We ran DFT-r2SCAN on PtZn2In in P6_3/mmc and found that its plasma frequency ωp is 6.30 eV, its rms electron group velocity at EF is 10.9 ×10⁵ m/s, its bulk resistivity × electron mean free path is 13.8 ×10⁻¹⁶ Ω m², its minimum plasma frequency is 4.86 eV, its largest principal plasma frequency is 6.91 eV and its resistivity–mean free path product along the best axis is 11.8 ×10⁻¹⁶ Ω m².